Simulation summary

With r2SCAN+rVV10, we obtain for MoO2Cl2 adsorbed on bare amorphous InGaZnO4 (coverage 0.86 per nm², intact) (remark: partly dissociated, with a bond stretched by over 18%; one small patch, and a learned potential made the glass; at best metastable, as a reacted form is lower in r2SCAN+rVV10) a shortest bond from adsorbate Cl to surface In of 2.54 Å, a shortest bond from adsorbate Mo to surface O of 1.93 Å, a shortest bond from adsorbate Cl to surface Zn of 2.34 Å, a shortest bond from adsorbate O to surface Ga of 2.21 Å, a largest Δd(Mo-Cl) on adsorption of 0.409 Å and a largest Δd(Mo-O) on adsorption of 0.051 Å.

Calculations on SiCl4 on α-cristobalite SiO2(101) with 4.9 Si-CH3/nm² (molecular adsorption, coverage 0.61 nm⁻²) with RPA@PBEsol//r2SCAN+rVV10 (remark: not checked against measurements) yield an adsorption energy, defined as E(adsorbate/surface) − E(surface) − E(free adsorbate) of -0.19 eV.